DFT results

V3Cr5 [P4/mmm], neutral O interstitial, 32-atom cell; HSE12s; DOS near EF (about ±0.4 eV): 0.471 states/eV per atom
CGe3Si2 [P3m1], neutral C-on-Ge antisite defect (CGe) (next to 3 Ge and 1 Si), 24-atom cell; PBEsol; DOS near EF (about ±0.4 eV): 0.140 states/eV per atom
AgAl6Sr [P4/mmm], neutral Sr vacancy defect (VSr), 32-atom cell, from the pure elements; HSE06 (remark: doubtful: it includes the strain energy of another functional's geometry); formation energy: 2.94 eV
Al2Co3Cu [P4mm]; PBEsol+DMFT; largest persistent d-electron local moment in the paramagnet: 0.702 μ_B; maximum equal-time d-shell moment: 1.521 μ_B; effective mass enhancement: 2.160
Mo3N6NbTi2 [R3], N-site C (CN) (site 1 of 2), 1 in 24; r2SCAN+SOC; DOS near EF (about ±0.4 eV): 0.334 states/eV per atom
Ge5Si [P2/m]; r2SCAN+D3(BJ); calculated maximum bandgap in the neighbourhood of the Fermi energy: 0.533 eV; calculated ε(lowest unoccupied) − ε(highest occupied): 0.533 eV
Al4AsNP2 [Pmm2]; HSE06; calculated maximum bandgap in the neighbourhood of the Fermi energy: 1.540 eV; calculated ε(lowest unoccupied) − ε(highest occupied): 1.540 eV
MgPt2Ta, slab cut parallel to the (110) plane, about 12 Å thick, with In for the outermost Mg; MS-PBEl (remark: doubtful); DOS near EF (about ±0.2 eV): 0.468 states/eV per atom